An ordered monolayer of the sulfonic acid C4H10O3S (R-SO3H → RSO3* + H*, R = butyl, H* on a surface anion) on bare AlN(10-10) surface (4.32 × 10¹⁴ molecules/cm², 2 per cell) was studied in BEEF-vdW on rev-vdW-DF2 geometries (remark: this kind of calculation missed its lab check; such changes were mostly too negative), where its Φ_coated − Φ_uncoated (step in E_vac at zero band bending) equals -0.11 eV.

An ordered monolayer of the sulfonic acid C4H10O3S (R-SO3H → RSO3* + H*, R = butyl, H* on a surface anion) on bare rutile SnO2(110) (3.11 molecules per nm², 2 per cell) was studied in optB88-vdW on rev-vdW-DF2 geometries (remark: this kind of calculation missed its lab check; sensitive to the slab's thickness; such changes were mostly too negative), where its Φ_coated − Φ_uncoated (step in E_vac at zero band bending) equals -1.47 eV.

Within BEEF-vdW on rev-vdW-DF2 geometries, an ordered monolayer of the carboxylic acid C7HF5O2 (R-COOH → RCOO* + ½ H2, R = pentafluorophenyl) on clean Rh(111) single-crystal surface (3.22 × 10¹⁴ molecules/cm², 2 per cell) (remark: this kind of calculation missed its lab check; such changes were mostly too negative) is found to have a work function change upon coating of 0.19 eV.

Within r2SCAN+rVV10 on rev-vdW-DF2 geometries, an ordered monolayer of the carboxylic acid C5H10O2 (R-COOH → RCOO* + ½ H2, R = butyl) on bare WC(0001), ending in W (5.47 × 10¹⁴ molecules/cm², 2 per cell) (remark: this kind of calculation missed its lab check; such changes were mostly too negative; a carboxylate has bent over, and binds through its carbon too) is found to have a work function change upon coating of -1.41 eV.

Within r2SCAN+rVV10 on rev-vdW-DF2 geometries, an ordered monolayer of the carboxylic acid C12H24O2 (R-COOH → RCOO* + ½ H2, R = undecyl) on bare Ag(111) (3.97 molecules per nm², 2 per cell) (remark: this kind of calculation missed its lab check; such changes were mostly too negative) is found to have a work function change upon coating of -0.02 eV.

An ordered monolayer of the alkyne C8H6 (R-C≡CH → RCC* + ½ H2, R = phenyl) on bare Pt(111) (3.75 molecules per nm², 1 per cell) was studied in BEEF-vdW on rev-vdW-DF2 geometries (remark: this kind of calculation missed its lab check; such changes were mostly too negative), where its work function change upon coating equals -2.22 eV.

An ordered monolayer of the sulfonic acid C6H6O3S (R-SO3H → RSO3* + ½ H2, R = phenyl) on clean Ni(111) single-crystal surface (3.21 × 10¹⁴ molecules/cm², 1 per cell) was studied in optB88-vdW on rev-vdW-DF2 geometries (remark: this kind of calculation missed its lab check; such changes were mostly too negative; noisy by about 0.05 eV), where its work function change upon coating equals -0.64 eV.

Within BEEF-vdW on rev-vdW-DF2 geometries, an ordered monolayer of the amine C18H39N (R-NH2 → RNH2*, R = octadecyl) on rutile TiO2, clean (110) surface (3.49 × 10¹⁴ molecules/cm², 2 per cell) (remark: this kind of calculation missed its lab check; sensitive to the slab's thickness; such changes were mostly too negative) is found to have a Φ_coated − Φ_uncoated (step in E_vac at zero band bending) of -2.12 eV.

Within optB88-vdW on rev-vdW-DF2 geometries, an ordered monolayer of the phosphonic acid C6H7O3P (R-PO(OH)2 → RPO3H* + H*, R = phenyl, H* on a surface anion) on bare GaN(10-10) surface (2.43 × 10¹⁴ molecules/cm², 2 per cell) (remark: this kind of calculation missed its lab check; such changes were mostly too negative; protons moved, so the layer isn't quite the equation's product) is found to have a Φ_coated − Φ_uncoated (step in E_vac at zero band bending) of 0.47 eV.

Within rev-vdW-DF2, an ordered monolayer of the amine C4H11N (R-NH2 → RNH2*, R = butyl) on clean β-Ga2O3(010) slab (1.46 × 10¹⁴ molecules/cm², 1 per cell) (remark: this kind of calculation missed its lab check; such changes were mostly too negative) is found to have a Φ_coated − Φ_uncoated (step in E_vac at zero band bending) of -1.18 eV.

Within BEEF-vdW on rev-vdW-DF2 geometries, an ordered monolayer of the amine C4H11N (R-NH2 → RNH2*, R = butyl) on clean Re(0001) single-crystal surface (4.36 × 10¹⁴ molecules/cm², 2 per cell) (remark: this kind of calculation missed its lab check; such changes were mostly too negative) is found to have a work function change upon coating of -2.74 eV.

Within optB88-vdW on rev-vdW-DF2 geometries, an ordered monolayer of the silanetriol C12H28O3Si (O-H* + R-Si(OH)3 → O-Si(OH)2R* + H2O, R = dodecyl) on hydroxylated monoclinic HfO2(-111), with 2.3 terminal OH and 2.3 bridging OH per nm² (4.58 molecules per nm², 2 per cell) (remark: this kind of calculation missed its lab check; such changes were mostly too negative; the silanes aren't cross-linked) is found to have a Φ_coated − Φ_uncoated (step in E_vac at zero band bending) of -0.07 eV.